formula; symmetry; theory; remark; average band velocity magnitude at E_F [10⁵ m/s]
Y2C electride; -; r2SCAN+SOC; -; 2.288
Nb2RhCo; No. 123; HSE06; doubtful; 5.106
CaY2Ru; No. 123; r2SCAN; doubtful; 2.944
Sc2IrPt; No. 123; r2SCAN+SOC; -; 6.221